Simulation summary

With DFT-r2SCAN, we obtain for BP (F-43m) with S on 1.56% of the P sites (6.7×10²⁰ cm⁻³) (periodic array of neutral dopants, at the undoped r2SCAN lattice, site symmetry -43m) (remark: not checked against measurements) a mean NN distance dNN of S of 1.995 Å, a deviation of the sulfur position from the ideal site of 0.00 Å and a mean undoped-host bond length at the substitution site of 1.964 Å.